Simulation summary

Si(111) slab with H surface coverage of 7.8 atoms per square nanometre, built from the bare (2×2) surface with adatoms and rest atoms, surface area of 1.53 nm² per cell | r2SCAN+rVV10 (remark: a rebuilt layer, which a real surface needn't reach; this method missed its lab check on level shifts) | VBM position of the slab on the absolute vacuum scale -4.88 eV | slab EC relative to the vacuum level -3.59 eV
aminated monoclinic HfO2(001), with 3.8 bridging NH2 and 3.8 bridging OH per nm², after adsorbing 3.8 HCl per nm², 1.05 nm² cell | r2SCAN+rVV10 (remark: a rebuilt layer, which a real surface needn't reach; the starting surface has a lower form) | VBM position of the slab on the absolute vacuum scale -5.86 eV | slab EC relative to the vacuum level -1.75 eV
H-terminated Ge(110) (one H per surface Ge atom), etch step (*Ge)(*GeH)2GeF + HF(g) + NH3(g) → (*Ge)(*GeH)GeF2 + *GeH2 + NH3(g) (HF breaking the Ge-Ge chain bond, with NH3 as the proton's relay), simulation cell of 1.36 nm² | r2SCAN+rVV10 (remark: its k-points omit Γ, so the gap may be too wide) | energy of the highest occupied state of the initial slab, referenced to vacuum -5.18 eV | pre-reaction lowest unoccupied energy level of the slab with respect to vacuum -3.05 eV | vacuum-aligned highest occupied level of the product slab, free of gaseous products -5.27 eV
GaAs(110) surface carrying 4.4 adsorbed chlorine atoms per nm², with no adsorbates beforehand, surface area of 1.35 nm² per cell | r2SCAN+rVV10 (remark: a rebuilt layer, which a real surface needn't reach; this method missed its lab check on level shifts) | VBM position of the slab on the absolute vacuum scale -6.07 eV | slab EC relative to the vacuum level -4.77 eV
non-crystalline SiO2 with 4.1 surface OH groups per square nanometer, full inhibitor layer of aniline (bound by aniline + OH* → C6H6N* + H2O), surface cell area 1.45 nm², 3.4 molecules nm⁻² | r2SCAN+rVV10 (remark: one patch of a glass that a learned potential made; the full layer is unfavourable at 200 °C and 100 Pa; the slab has a lower form; this layer may not form) | highest occupied Kohn-Sham eigenvalue of the slab, measured from the vacuum level -5.15 eV | lowest unoccupied eigenvalue of the slab, aligned to the vacuum level -1.30 eV
amorphous Si3N4 with 4.3 NH2 and 4.3 NH per nm², etch step (*N)3Si(NH2) + HF(g) + HF(g) → (*N)2SiF(NH2) + *NH + HF(g) (HF breaking the Si-N back bond, with a second HF as the proton's relay), at the Si that starts bonded to N at 1.72, N at 1.75, N at 1.77 and N at 1.77 Å, whose 1.77 Å bond breaks, 1.16 nm² cell | r2SCAN+rVV10 (remark: one patch of a glass that a learned potential made; one site of one small amorphous model; the surface is metastable, as it has a lower form) | energy of the highest occupied state of the initial slab, referenced to vacuum -4.52 eV | pre-reaction lowest unoccupied energy level of the slab with respect to vacuum -0.78 eV
GaN(10-10), with one F on each top Ga and one H on each top N, etch step *NH + HF(g) → F (on 1 Ga) + *NH-H (HF splitting its H-F bond), 0.99 nm² cell | r2SCAN+rVV10 | energy of the highest occupied state of the initial slab, referenced to vacuum -8.09 eV | pre-reaction lowest unoccupied energy level of the slab with respect to vacuum -5.20 eV | transition-state shift in the cell's outward dipole moment, referenced to the surface before the step -0.08 e Å
(110)-oriented rutile TiO2 with a bare surface, surface area of 1.15 nm² per cell | r2SCAN+rVV10 (remark: one edge is a state of the slab's back; sensitive to the slab's thickness) | VBM position of the slab on the absolute vacuum scale -7.53 eV | slab EC relative to the vacuum level -5.26 eV
bixbyite-structured In2O3 (111) surface without adsorbates, etch step CF4(g) → CF3 (on 1 O) + F (on 2 In) (CF4 breaking its C-F bond), simulation cell of 1.78 nm² | r2SCAN+rVV10 | energy of the highest occupied state of the initial slab, referenced to vacuum -6.52 eV | pre-reaction lowest unoccupied energy level of the slab with respect to vacuum -5.13 eV | transition-state shift in the cell's outward dipole moment, referenced to the surface before the step 0.04 e Å
Cl-terminated Si0.5Ge0.5(100)-(2×1) with one Cl per dimer atom, etch step (*Ge)SiCl3 → *GeCl + SiCl2(g) (SiCl2 leaving; once the site has reacted with 2 Cl2), at the Si that starts bonded to Cl at 2.07, Cl at 2.07, Cl at 2.08, Cl at 2.69 and Ge at 2.55 Å, whose 2.07 Å bond breaks, whose 2.55 Å bond breaks, 1.22 nm² cell | r2SCAN+rVV10 (remark: includes the strain of a crowded layer; its k-points omit Γ, so the gap may be too wide; one random arrangement of the alloy) | energy of the highest occupied state of the initial slab, referenced to vacuum -6.47 eV | pre-reaction lowest unoccupied energy level of the slab with respect to vacuum -4.92 eV
clean Si(001)-2×1, with its top layer of P, neutral Sn atom on Si's site, in-plane supercell area of 2.36 nm² | r2SCAN+rVV10 (remark: its k-points omit Γ, so the gap may be too wide) | highest occupied level of the slab (with Sn in the second atomic layer, relative to vacuum) -5.83 eV | lowest unoccupied level of the slab (with Sn in the second atomic layer, relative to vacuum) -4.63 eV | highest occupied level of the slab (with Sn in the third atomic layer (between the dimer rows), relative to vacuum) -5.82 eV | lowest unoccupied level of the slab (with Sn in the third atomic layer (between the dimer rows), relative to vacuum) -4.65 eV
glassy ZrF4, surface area of 1.39 nm² per cell | r2SCAN+rVV10 (remark: one site of one small amorphous model) | VBM position of the slab on the absolute vacuum scale -10.66 eV | slab EC relative to the vacuum level -5.09 eV